First-principles data

SevenNet-0 (machine-learned potential) predicts that NaHfZr2O6 (space group #8) has a θ_D from the mean sound velocity of 371.8 K.